Calculated properties

AlN(10$\bar{1}$0) terminated by one OH per top Al and one H per top N, after OH→Br substitution of 6.5 per nm², 0.93 nm² surface cell | r²SCAN+rVV10 (remark: from a provisional projection; the starting surface has a lower form) | arithmetic mean of the Br-Al ICOHP over added Br atoms bonded to 1 Al: -6.70 eV | ICOBI_avg (Br–Al) for added Br with 1 Br–Al bonds: 0.88